Calculated properties

At the DFT-r2SCAN level, Cu$_{2}$Ag$_{2}$Rh$_{3}$ [I4mm] shows a DOS within ~0.2 eV of E$_{F}$ of 0.916 states/eV per atom. According to MN15-L, Ir5Ni3 [Cmmm] has a DOS within ~0.2 eV of E$_{F}$ of 1.538 states/eV per atom. At the DFT-r2SCAN level, BiTi$_{2}$YO$_{6}$ [I4mm] shows a DOS within ~0.2 eV of E$_{F}$ of 0.179 states/eV per atom, a spin polarization ratio near the Fermi energy of 78.27 % and a largest on-site spin moment of 0.807 Bohr magnetons. According to TPSS, MoC [P$\bar{6}$m2] (lattice parameters set to VC values) has a DOS within ~0.2 eV of E$_{F}$ of 0.190 states/eV per atom and an avg. Fermi velocity v$_{F}$ of 6.522 10⁵ m/s. At the DFT-PBEsol level, Fe$_{2}$ThSi$_{2}$ [I4/mmm] (-1.2% [100] uniaxial strain) shows a DOS within ~0.2 eV of E$_{F}$ of 0.643 states/eV per atom, an E$_{strain}$ of 1.275 meV/atom and a σ$_{uniaxial}$ (tensile > 0) of -2.260 GPa. At the DFT-HSE06 level, Mo2Ga2C [P63/mmc] (+1.6% uniaxial strain along [0001]) shows a DOS within ~0.2 eV of E$_{F}$ of 0.258 states/eV per atom. According to TPSS, Mo$_{3}$TiN$_{4}$ [P2/m] has a DOS within ~0.2 eV of E$_{F}$ of 0.450 states/eV per atom. At the DFT-PBEsol level, ZrV2CrC4 [R3m] shows a DOS within ~0.2 eV of E$_{F}$ of 0.580 states/eV per atom, a spin polarization ratio near the Fermi energy of 17.05 % and a largest on-site spin moment of 1.040 Bohr magnetons.